Calculated properties

Si–O bond cleavage in Si(OSiH3)2(OH)-OSiH3 (a cluster model of SiO2) by NH3 in aqueous solution, extra explicit waters: 3, etchant: 1 M, mechanism: associative by PBE0-D3(BJ)/SMD//B3LYP-D4 (remark: this method missed its lab check; the change with temperature is unreliable) -> log10 of the Eyring rate per bond in s⁻¹ (80 °C, 1 mol/L of etchant) -5.9